bare TiN(100), surface Ti atom (bonded to 5 N, and to C of the adsorbate; 0.1 Å below the adsorbate-free surface's top heavy atom) beside intact adsorbed CH2, coverage 0.86 per nm² by r2SCAN+rVV10 → smallest bonded Ti–N distance 2.04 angstrom, max. Ti-N bond distance 2.21 angstrom, bond length between surface Ti and adsorbate C 2.16 angstrom